Computed values

[DFT (r2SCAN)] Sc₅Te₃ (P6₃/mcm, #193): average DOS within approximately ±0.4 eV of the Fermi level = 0.812 states/eV per atom